Computed values

Within HISS, a neutral Cu-on-Al antisite (next to 4 Al and 8 Cu) in Al4 Cu7 Ga1 in P-1 (supercell of 24 atoms) is found to have a near-Fermi-level density of states (DOS, window half-width ≈ 0.4 eV) of 0.180 states/eV per atom.
Within GAM, MnCoAl2 in Fm-3m is found to have a near-Fermi-level density of states (DOS, window half-width ≈ 0.4 eV) of 0.635 states/eV per atom, a spin polarization near the Fermi level of -42.03 % and a maximum local spin moment of 3.493 Bohr magnetons.